DFT results

At the one-shot HSE06 on r2SCAN+rVV10 orbitals and geometries level, a substrate-free HfO$_2$ film 6 cation layers thick, cut parallel to the (100) plane of the monoclinic P21/c crystal (bare) (remark: this method missed its lab check; the k-mesh can miss a band edge) shows an ionisation potential from the bulk valence band maximum averaged over the two faces of 8.67 eV.
According to r2SCAN+rVV10, a substrate-free ZrO$_2$ film 4 cation layers thick, cut parallel to the (001) plane of the monoclinic P21/c crystal (with 2 × (O replaced by 2 F) on each face per 27 Å² cell) (remark: not checked against measurements; the k-mesh can miss a band edge) has an ionisation energy (mean of both faces) of 9.48 eV, an E$_{vac}$ − E$_{CBM}$ averaged over both faces of 5.01 eV and a theoretical band gap E$_g$ (counting any surface states) of 4.47 eV.
According to r2SCAN-D4//ωB97X-D3(BJ), the gas-phase ion-pair formation e⁻ + Mo(SiMe3)F5 → Mo(SiMe3)F4⁺ (rearranged) + F⁻ + e⁻ (remark: not checked against measurements; the neutral has a lower form) has a thermochemical threshold at 0 K of 7.65 eV.
At the B2GP-PLYP-D3(BJ)//ωB97X-D3(BJ) level, the gas-phase dissociation Ti(OtBu)3 → Ti(OtBu)2 + OtBu (remark: not checked against measurements) shows a bond dissociation energy at 0 K of 4.83 eV.
At the GGA-PBEsol level, migration of the nitrogen interstitial in tantalum (#229) (path: the lowest for long-range travel) (remark: this method missed its lab check) shows a minimum eigenvalue of ΔP$_{ij}$ = P$_{ij}$(saddle) − ⟨P$_{ij}$(ground state)⟩, averaged over orientations, P being the elastic dipole tensor (positive for expansion) of 0.0 eV, an intermediate principal value of the saddle-point elastic dipole tensor relative to the orientation-averaged ground state (positive = expansive) of 4.6 eV and a maximum eigenvalue of the elastic dipole difference P$_{saddle}$ − ⟨P$_{gs}$⟩, with ⟨ ⟩ the average over orientations (positive = expansive) of 4.6 eV.
According to optB88-vdW//rev-vdW-DF2, cyclo[CCCH$_2$CHCHCHCH$_2$CH](ads) + O(ads) → cyclo[CCCH$_2$CHCHCCH$_2$CH](ads) + OH(ads) on Rh(111) (remark: not checked against measurements) has an energy of reaction with all species adsorbed separately of 0.33 eV.
According to HSE06-D3//r2SCAN+rVV10, TaCl$_5$/Si(100)-p(2×2), clean surface with buckled dimers (coverage 0.85 per nm², intact) (remark: the same calculation in r2SCAN+rVV10 missed its lab check; partly dissociated, with a bond stretched by over 18%; at best metastable, as a reacted form is lower in r2SCAN+rVV10) has an adsorption energy (negative if bound) of -2.50 eV.
At the RPBE + defect scattering theory level, substitutional N (N_Al) in the off-centre configuration in Al$_3$Ni$_5$ (#65) (the 2b Al site, with the a axis shorter than b) (remark: not checked against measurements) shows an orientationally averaged specific residual resistivity (dilute limit) of 35.2 μΩ cm per at.%.
According to a collision-limit estimate on r2SCAN-D4//PBE0-D3(BJ), the gas-phase reaction [La(NHtBu)3]2 → 2 La(NHtBu)3 (remark: not checked against measurements) has an upper-bound log10 k(p→∞) at 200 °C, with k in s⁻¹ of -2.2, an upper-bound log10 k(p→∞) at 300 °C, with k in s⁻¹ of 1.7 and an upper-bound log10 k(p→∞) at 400 °C, with k in s⁻¹ of 4.4.
According to LAK on r2SCAN geometries, a Ga atom (bonded to 5 O; 3.82 Å from the defect) at an O vacancy holding two H (charge 0; as two H on metals; the missing O was bonded to 3 In; nearest metals In at 2.0 Å, In at 2.2 Å, In at 2.5 Å, Zn at 2.6 Å and In at 3.6 Å) in amorphous In-Ga-Zn oxide (In:Ga:Zn = 3:1:1) (remark: such values missed their lab check; a learned potential made the glass) has a ⁷¹Ga C_Q of 17.5 MHz.
At the B2GP-PLYP-D3(BJ)//ωB97X-D3(BJ) level, the gas-phase dissociation OsOF4 → OsOF3 + F (remark: not checked against measurements) shows a bond dissociation energy at 0 K of 3.74 eV.
According to LAK on r2SCAN geometries, an O atom (bonded to 2 In and 2 Zn; 3.52 Å from the defect) at an O vacancy (charge 0; the missing O was bonded to 2 In and 2 Zn; nearest metals Zn at 1.6 Å, In at 1.7 Å, In at 2.4 Å, Zn at 2.4 Å and Zn at 3.7 Å) in a-InGaZnO (In:Ga:Zn = 2:1:3) (remark: such values missed their lab check; a learned potential made the glass; the sign means little, as η is near 1) has a ¹⁷O C_Q of -1.75 MHz.
At the r2SCAN+rVV10 level, a-Al$_2$O$_3$/a-SiO$_2$ interface with a nearby oxygen vacancy (0.9 Å into the amorphous SiO2 from interface 1, total charge 0, reaction: Si-Si + H2 → Si-H + H-Si) (remark: one path at one site in one model; not checked against measurements) shows an E$_{IS}$ − E(site⁰) − E(H$_2$, gas) of -0.10 eV, a transition-state energy relative to the isolated neutral site and gas-phase H$_2$ of 2.56 eV and a relative energy of the final state (zero: separated neutral site and H$_2$ gas molecule) of 0.78 eV.
At the PBEsol ΔSCF on r2SCAN+rVV10 geometries level, a C atom (in C7H9Ru; bonded to 3 C and Ru) of the adsorbed product of the step Ru(EtCp)2 → Ru(EtCp)* + EtCp* on O-precovered Ru(0001) (0.25 ML, hcp sites, 2×2) (coverage 0.99 per nm²) (remark: not checked against measurements; the product may have lower forms) shows a core-level C 1s binding-energy shift (relative to C bonded to 3 C and Ru in gaseous Ru(EtCp)2, after adding the adsorbate-free surface's work function) of 0.14 eV.
According to a collision-limit estimate on CCSD(T)//PBE0-D3(BJ), the gas-phase reaction SbH → Sb + H (remark: not checked against measurements) has an upper-bound log10 k(p→∞) at 200 °C, with k in s⁻¹ of -11.4, an upper-bound log10 k(p→∞) at 300 °C, with k in s⁻¹ of -6.8 and an upper-bound log10 k(p→∞) at 400 °C, with k in s⁻¹ of -3.6.
At the G0W0 from r2SCAN + r2SCAN relaxation energies level, W$_\text{Al}$ in Al$_3$YN$_4$ (#8) (an ordered alloy, on the 2a site with 4 N neighbours at a mean 1.96 Å) (remark: spin-orbit coupling matters here, and is left out; less sure for a partly filled d or f shell; an unsure finite-size correction; the host's gap may be too narrow; not converged with the cell's size; not checked against measurements) shows a trap level E$_t$ − E$_v$ (2+/3+) of 1.86 eV.
At the r2SCAN+rVV10 level, lutetium-doped wurtzite GaN (16.7% of cation sites) ((0001) film at -1% biaxial strain, one quasi-random Ga40Lu8N48 cell) (remark: this method missed its lab check) shows an ordinary component of the high-frequency dielectric tensor, E ⊥ c of 5.59 and an electronic dielectric constant along [0001] of 5.78.
At the r2SCAN-D4//ωB97X-D3(BJ) level, the dissociation of SnH$_2$(CF$_3$) into SnH(CF$_3$) and H in the gas phase (remark: not checked against measurements) shows a bond dissociation energy at 0 K of 2.01 eV.
According to transition-state theory on optB88-vdW//r2SCAN+rVV10, the reaction O-H* + Ru(EtCp)2 → O-Ru(EtCp)* + EtCpH (Ru(EtCp)2 = bis(ethylcyclopentadienyl)ruthenium) at a full inhibitor layer of (diethylamino)trimethylsilane (bound by SiMe3(NEt2) + H* → SiC3H9* + C4H11N; 0.7 per nm²) on amorphous SiO$_2$ with a methylated surface, used as a model of SiOCH, having 2.8 Si-CH$_3$ and 1.4 OH per square nanometer (1.45 nm² cell, gas at 10 Pa) (remark: not checked against measurements; one patch of a glass that a learned potential made; the slab may have a lower form; with estimated vibrations) has a common logarithm of the net per-site reaction rate in s⁻¹ at 150 °C, competition from other reactions ignored of -19.0, a common logarithm of the net per-site reaction rate in s⁻¹ at 250 °C, competition from other reactions ignored of -14.6 and a common logarithm of the net per-site reaction rate in s⁻¹ at 350 °C, competition from other reactions ignored of -12.0.
At the r2SCAN on HSE06 geometries level, Cu on Si's site in zinc-blende SiGe (F-43m) (an ordered alloy, charge -2, spin 1/2, about Cs symmetry, nucleus: Si with 4 Ge at 2.41 Å, 5.88 Å from the atom with the most spin, mean of 2 alike) shows a Voronoi spin population of the atom of 0.038 electrons.
According to LAK + Boltzmann transport with a constant relaxation time, Y3SnC (Pm-3m) (r2SCAN structure) (remark: the same calculation in r2SCAN missed its lab check on Hall coefficients for a constant mean free path) has a low-field ordinary Hall constant at 295 K (positive if hole-like) of -5.75 ×10⁻¹⁰ m³/C.
According to HSE06 on r2SCAN geometries, an O atom (bonded to 2 In and 1 Zn; 3.14 Å from the defect) at an O vacancy holding one H (charge +1; as H on metal; the missing O was bonded to 2 Ga and 1 Zn; nearest metals Zn at 2.0 Å, Ga at 2.5 Å, Ga at 3.3 Å, In at 3.6 Å and In at 3.7 Å) in a-InGaZnO$_4$ (low density, 4.75 g/cc) (remark: such values missed their lab check; a learned potential made the glass; includes a lasting rearrangement of the glass) has a ¹⁷O C_Q of 6.31 MHz.
According to r²SCAN, an In atom (neighbours O at 2.08, 2.11, 2.20, 2.20 and 2.32 Å; nearest metal Zn at 3.14 Å; 2.27 Å from the defect) at an O vacancy (charge +1; the missing O was bonded to 2 In and 2 Zn; nearest metals Zn at 2.2 Å, In at 2.2 Å, In at 2.3 Å, Zn at 2.5 Å and Zn at 3.5 Å) in a-InGaZnO (In:Ga:Zn = 2:1:1) (remark: a learned potential made the glass; it may ionize in a larger cell; this form is never the stable one in HSE06) has an atomic s spin population ρ$_s$ in the PAW sphere of 0.029 electrons, a p-projected spin density integrated over the atomic PAW sphere of 0.020 electrons and a d contribution to the atomic spin moment inside the PAW sphere of 0.007 electrons.
At the r²SCAN level, a freestanding (10$\bar{1}$0) thin film (t = 0.71 nm) of osmium (#194) (6 atomic layers, both faces Os-terminated and cut 0.79 Å above the next layer) (remark: this method missed its lab check on elements' work functions; magnetic here, unlike the bulk, perhaps spuriously) shows a WF of 5.20 eV.
According to RPBE, Re diffusion along the Σ5 (210)[001] symmetric tilt grain boundary in fcc Ir (remark: the same calculation in r2SCAN missed its lab check; not relaxed in its magnetic state) has a change in diffusion activation energy from bulk to boundary (direction of lowest activation energy) of -1.78 eV and an E$_a$,gb(min) − E$_a$,bulk + ΔE$_{seg}$ of -1.84 eV.
According to r²SCAN, an extra Mo atom in hydrogenated amorphous silicon carbide (SiC:H) with 42% H (charge 0, mean over cells' lowest sites) (remark: not checked against measurements; the glass is a bond-switching model) has an insertion energy relative to bulk Mo of 2.58 eV and a solution energy relative to a free Mo atom of -3.03 eV.
According to optB88-vdW//r2SCAN+rVV10, Mo(CO)6 adsorbed on a full inhibitor layer of trimethoxy(propyl)silane (bound by Si(nPr)(OMe)3 → SiC5H13O2* + CH2O* + ½ H2; 2.0 per nm²) on clean molybdenum (110) surface (1.54 nm² cell) (remark: not checked against measurements) has a non-dissociative adsorption energy (negative if bound) of -0.72 eV.
According to r2SCAN ΔSCF on r2SCAN+rVV10 geometries, a surface Si atom (bonded to 4 Ni, and to Ga of the adsorbate; 0.1 Å above the adsorbate-free surface's top heavy atom) beside reacted GaMe3 (split into CH3Ga (on Ni and Si) and 2 × CH3 (on Si)) on pristine NiSi(010) in the Pnma setting with b as the smallest lattice parameter (coverage 0.89 per nm²) (remark: its lab check passed, but had no case like this; the thin slab distorts; the surface is metastable, as it has a lower form; other products may be lower) has a Si 2p3/2 binding energy (referenced to the Fermi level, calibrated to one measured line) of 98.96 eV, a ΔBE(Si 2p3/2) vs. the substrate peak of -0.61 eV, an initial-state term of ΔE$_B$(Si 2p3/2) relative to the substrate line of -0.45 eV and a core-hole screening contribution to the Si 2p3/2 BE shift relative to the substrate signal of -0.16 eV.
At the optB88-vdW//rev-vdW-DF2 level, COOH* → CO* + OH* on Si-terminated PtSi(011) (lattice parameters b < a < c) (remark: the same calculation in rev-vdW-DF2 missed its lab check) shows an activation energy (E$_a$) relative to the adsorbed reactant state of 0.63 eV.
According to HSE06, P_Se point defect in 1L Janus WSSe (2H), free-standing (remark: such sites, shapes and spins missed their lab check) has a net magnetic moment from spin at q = +1 of 0.0 μB, a nearest-neighbour P–W distance in charge state +1 of 2.41 Å, a Bader net charge on phosphorus in charge state +1 of -0.58 e, a net magnetic moment from spin at q = 0 of 1 μB, a nearest-neighbour P–W distance in charge state 0 of 2.38 Å and a Bader net charge on phosphorus in charge state 0 of -0.57 e.
At the r2SCAN-D4//ωB97X-D3(BJ) level, the gas-phase dissociative electron attachment e⁻ + BF3(NHMe2) → BF2(NHMe2)⁻ (as loosely held pieces) + F (remark: not checked against measurements) shows a thermochemical threshold at 0 K of 7.00 eV.
According to RPBE//rev-vdW-DF2, H–O bond scission of OH* to H* + O* over the Al/Co termination of CoAl(110) (remark: not checked against measurements) has an energy of reaction with all species adsorbed separately of -0.61 eV.